First-principles data

AlNi2Pd (P4/mmm), -1.5% uniaxial deformation along [001] by HISS (remark: doubtful: it relaxed to a cell whose proportions differ from the given one's by over 8%) => mean density of states in a window of roughly ±0.2 eV centred on E_F 0.357 states/eV per atom, spin polarization ratio near the Fermi energy -45.39 %, largest local magnetic moment (spin contribution) 0.646 μ_B, E(ε) − E(0) 114.1 meV per atom, applied uniaxial stress (σ > 0 for tension) 9.877 GPa
AlAu2Zr (Immm) by r²SCAN => mean density of states in a window of roughly ±0.4 eV centred on E_F 0.310 states/eV per atom
Al2GaInN4 (P-42m), +1% biaxial strain parallel to (001) by HSE06 => computed E_g (direct) 3.099 eV
Si5C (P-6m2) by SCAN => mean density of states in a window of roughly ±0.4 eV centred on E_F 0.104 states/eV per atom